Simulation summary

| Compound | Symmetry | System | lab value | Theory | Computed VBM–CBM gap [eV] |
|---|---|---|---|---|---|
| VCr3Ru4Pt3Be3 | P4mm | - | - | DFT-r2SCAN | 0.00 |
| LaTa2NbN6 | I4/mmm, tetragonal | - | - | DFT-r2SCAN | 0.00 |
| LiSr6Cu2O9 | Immm | - | - | r²SCAN+U | 0.70 |
| NaGa3Si2N6 | P31m | - | - | DFT-r2SCAN | 2.99 |
| Bi2O3 | R3m, rhombohedral | - | Bi2O3 (δ): band gap 2.75 eV (indirect) | DFT-r2SCAN | 2.89 |
| YAgIn | Pnma | no spin | - | DFT-r2SCAN | 0.00 |
| CsAgMoS4 | P2 | - | - | DFT-HSE06 | 1.10 |
| B21C2 | C2/m, monoclinic | - | - | DFT-r2SCAN | 1.14 |